Simulation summary

crystal & space group & method & result \\
\hline
PdZr$_{5}$ & P4/mmm, no. 123 & r2SCAN meta-GGA & mean Bader charge (Zr) 0.35 e; mean Bader charge (Pd) -1.53 e \\
MnSc$_{3}$Se$_{6}$ & R-3, no. 148 & r2SCAN shifted to the HSE06 gap & refractive index at long wavelengths 3.61; electronic permittivity 13.0; refractive index at 589 nm 3.05; birefringence at long wavelengths 0.076; birefringence at 589 nm 0.244; onset of direct absorption at 1 per μm 0.54 eV \\